Calculated properties

compound  case  functional  remark  result
Si on Ga's site with added H near the interface of pseudomorphic Al0.25Ga0.75N on GaN(0001)  4.2 Å into the Al0.25Ga0.75N from interface 1, the Ga face, (0001), of GaN against Al0.25Ga0.75N  HISS  one site in one model; a metastable level in HSE06; the passivant doesn't stay bonded at the defect; the same calculation in HSE06 missed its lab check  trap energy ET − EV for the +1/0 transition, with respect to the GaN valence band 1.87 eV
OH-terminated α-cristobalite SiO2(101), 4.9 single SiOH/nm²  reaction O-GaEt2* + O3 → O-GaEt(OOOEt)* (oxidant's insertion; following O-H* + GaEt3 → O-GaEt2* + C2H6; the grafted Ga is bonded to one O and one OH of the surface), 1.63 nm² supercell  HSE06-D3(BJ)//r²SCAN+rVV10  not checked against measurements; a barrierless path may exist; a higher saddle may lie on the way; one determinant describes ozone poorly; the saddle covers only a later part of the step  Ea from the start of the path 0.06 eV; energy of the transition state above the separated reactants -0.79 eV
diamond (carbon)  Au on a lattice site, μ_tot(q = -1) = 2 μB, μ_tot(q = -2) = 1 μB  hybrid DFT (HSE06)  -  (1-/2-) level relative to the valence band maximum 4.60 eV; (1-/2-) level's depth below the conduction band minimum 0.70 eV
amorphous-phase InGaZnO4  O atom (bonded to 2 In and 1 Ga; 2.90 Å from the defect) at an O vacancy (charge +2; the missing O was bonded to 1 In, 1 Ga and 2 Zn; nearest metals Zn at 1.9 Å, Ga at 2.0 Å, Zn at 2.4 Å, In at 2.5 Å and Ga at 3.2 Å)  HSE06 on r²SCAN geometries  such values missed their lab check; a learned potential made the glass  nuclear quadrupole coupling constant C_Q of ¹⁷O 6.28 MHz
dissociation of adsorbed SiCl4 into SiCl3* and Cl* on the Ru/Si-terminated (110) surface of CsCl-type RuSi at a F precoverage of 12.3 nm⁻²  supercell area of 0.97 nm²  harmonic transition-state theory on optB88-vdW//rev-vdW-DF2  the same calculation in rev-vdW-DF2 missed its lab check on clean surfaces' barriers; the layer has a lower arrangement that the search missed; the surface itself rearranges; counts from the reactant's rearranged layer; the top may be too high, as its layer is in a higher form than the reactant's; may include a further rebuilding of the surface; only an estimate, as no saddle converged; DFT didn't follow the whole path  common logarithm of the reaction probability per surface collision from the gas phase at 300 °C, layer blocking not included -32.8
reactant complex (RC) of CrO2Cl2 + HN(CH3)2 → CrO2(N(CH3)2)Cl + HCl, a gas-phase protolysis  S = 0  r²SCAN-D4//ωB97X-D3(BJ)  not checked against measurements  ΔH(298 K) relative to separated reactants -60.1 kJ/mol
F-terminated m-HfO2(-111) (18.3 F nm⁻²)  reaction Hf(OH)3* + F* → Hf vacancy + HfF(OH)3(g) at a top Hf atom (originally bonded to 6 F; already out on the surface, 6.3 Å from its lattice site), reconstructed surface, 1.31 nm² cell  r²SCAN+rVV10  not checked against measurements; includes a rearrangement of the surface; the surface has many rebuilt forms, and lower ones may exist; the surface is metastable, as it has a lower form  energy required for desorption of the etch product 3.76 eV
non-crystalline Ga-Zn oxide of metal composition Ga:Zn = 1:1  Ga atom (neighbours O at 1.88, 1.88, 1.89 and 1.95 Å; nearest metal Zn at 3.02 Å; 2.27 Å from the defect) at an O vacancy (charge +2; the missing O was bonded to 1 Ga and 2 Zn; nearest metals Ga at 2.3 Å, Zn at 2.4 Å, Zn at 2.9 Å, Ga at 2.9 Å and Ga at 3.1 Å)  DFT (r2SCAN)  not checked against measurements; a learned potential made the glass; without the cell's charged background, about 0.2 eV higher per unit of positive charge; with the core hole its sign may differ  Ga 1s binding energy shift in the initial-state approximation, relative to the Ga mean in the pristine film 1.18 eV; initial-state contribution to the Ga 1s binding energy shift, referenced to the same atom with no defect present 1.33 eV